Computed values

- film of C2/m TaSb$_{2}$(10-1) on Cmce Ba$_{5}$Sb$_{4}$(001): r²SCAN+rVV10 with HSE06 band edges (remark: this method failed a lab check: a barrier's change between two metals on one substrate) E$_{c}$ − E$_{F}$ at the interface 0.69 eV, E$_{F}$ − E$_{v}$ at the interface 0.03 eV
- Si→Sb substitution at the NiSi$_{2}$(001)/Si(001) junction interface, 1.69×10¹⁴ per cm²: HSE06 (remark: the Fermi level reaches a band edge; an idealized interface; the same calculation in r2SCAN failed its lab check) electron SBH -0.03 eV, φ$_{B}$,p 1.18 eV
- film of Fm-3m ZrN(100) on P2$_{1}$3 ZrOS(110): r²SCAN+rVV10 with HSE06 band edges (remark: this method failed a lab check: a barrier's change between two metals on one substrate) E$_{c}$ − E$_{F}$ at the interface 0.51 eV, E$_{F}$ − E$_{v}$ at the interface 2.97 eV
- film of P-3m1 HfTe$_{2}$(0001) on P6$_{3}$/m Si$_{3}$N$_{4}$(0001): r²SCAN+rVV10 with HSE06 band edges (remark: this method failed a lab check: a barrier's change between two metals on one substrate) E$_{c}$ − E$_{F}$ at the interface 4.98 eV, E$_{F}$ − E$_{v}$ at the interface 0.81 eV